Crystal; Space group; System; Functional; Remark; Result
Mg5CdO6; C2/m; Mg vacancy, site 4h at 0 0.17 0.5; r²SCAN with HSE06 band edges; further charges may be stable; "N_unpaired (q = -1) 1; N_unpaired (q = -2) 0.00"
trigonal Cs3Bi2Br9; -; cobalt substituting for bismuth (CoBi); r²SCAN+rVV10 with HSE06 band edges; further charges may be stable; N_unpaired (q = -1) 3
paralaurionite (Pb(OH)Cl); -; nitrogen substituting for oxygen (NO); r²SCAN+rVV10 with HSE06 band edges; -; "N_unpaired (q = +2) 1; N_unpaired (q = +1) 0.00; N_unpaired (q = 0) 1; N_unpaired (q = -1) 0.00"
CaMg(AsO4)F; C2/c; Ca vacancy; r²SCAN with HSE06 band edges; -; "N_unpaired (q = -1) 1; N_unpaired (q = -2) 0.00"
BaZr4(PO4)6; R-3; Zr on Ba's site; r²SCAN with HSE06 band edges; further charges may be stable; "N_unpaired (q = +2) 0.00; N_unpaired (q = +1) 1; N_unpaired (q = 0) 2; N_unpaired (q = -1) 3"
LuYO2(O2); Cm, No. 8; yttrium vacancy defect (VY); r²SCAN with HSE06 band edges; further charges may be stable; "N_unpaired (q = -2) 1; N_unpaired (q = -3) 0.00"
Sr2YAlTe5; Cmc21; Sr on Y's site; r²SCAN+rVV10 with HSE06 band edges; further charges may be stable; "N_unpaired (q = 0) 1; N_unpaired (q = -1) 0.00"
Mg3TeO6; R-3; interstitial Mg; r²SCAN with HSE06 band edges; further charges may be stable; "N_unpaired (q = +2) 0.00; N_unpaired (q = +1) 1; N_unpaired (q = 0) 0.00"
inverse spinel Mg2SnO4; Imma, No. 74; aluminum substituting for tin (AlSn); r²SCAN with HSE06 band edges; further charges may be stable; "N_unpaired (q = 0) 1; N_unpaired (q = -1) 0.00"
keutschite (AgCu2AsS4); -; sulfur self-interstitial (S_i); r²SCAN with HSE06 band edges; -; "N_unpaired (q = +1) 1; N_unpaired (q = 0) 0.00"
SrAu2S2; I4_1/amd, No. 141; strontium antisite on the gold site (SrAu); r²SCAN+rVV10 with HSE06 band edges; -; "N_unpaired (q = +1) 0.00; N_unpaired (q = 0) 1; N_unpaired (q = -1) 0.00"
TeO2; Fdd2; Sn on Te's site; r²SCAN with HSE06 band edges; further charges may be stable; "N_unpaired (q = 0) 0.00; N_unpaired (q = -1) 1; N_unpaired (q = -2) 0.00"